V2Ru (space group I4/mmm) was studied in r²SCAN, where its principal EFG component V_zz at the V site equals 0.73 ×10²¹ V/m², its η of the EFG at V equals 0.00, its V quadrupolar coupling constant C_Q (absolute value) equals 0.912 MHz, its highest-frequency V NQR line equals 0.195 MHz, its principal EFG component V_zz at the Ru site equals -1.92 ×10²¹ V/m² and its η of the EFG at Ru equals 0.00.